Calculated properties

When Al at the Σ19 (331) symmetric tilt grain boundary about [1-10] in fcc Cu (substituting for Cu, 3.59 solute atoms per nm²) is calculated with r²SCAN, the d$_{min}$(Al-Al) is 2.53 Å, the shortest aluminum-copper distance is 2.58 Å and the extra boundary-normal displacement of the grains compared with the clean boundary (positive = expansion) is 0.05 Å.

When aluminum in No. 225 (in compression along [110], other stresses relaxed) is calculated with r²SCAN (remark: past the first instability in r2SCAN), the smallest Al-Al separation at the first maximum of stress, counted over the strain-free crystal's neighbours is 2.12 Å and the largest Al-Al interatomic distance at the first peak in stress, among neighbors in the unstrained structure is 3.16 Å.